Simulation summary

Task: estimate the PBEsol ΔSCF on HSE06 geometries result for a Zr atom (bonded to 1 H at 2.04 Å and 6 O at 2.05 to 2.28 Å; bonded to the added H; 1.4 Å into the orthorhombic Hf0.5Zr0.5O2 from the interface) at an O vacancy with added 2 H (charge 0; 0.3 Å into the amorphous SiO2 from the interface) in a stack of orthorhombic-phase (100) Hf0.5Zr0.5O2 on top of a-SiO2 (remark: atoms' shifts narrowly missed their lab check; one small model of the interface; the alloy is an ordered stand-in; atoms move off their sites).
Answer: Zr 3d core-level binding-energy shift relative to the mean line inside the defect-free orthorhombic Hf0.5Zr0.5O2 0.13 eV, ΔE_IS(Zr 3d) relative to the mean line in defect-free o-Hf0.5Zr0.5O2 0.13 eV and final-state contribution to the Zr 3d core-level shift relative to the average line inside defect-free orthorhombic Hf0.5Zr0.5O2 0.00 eV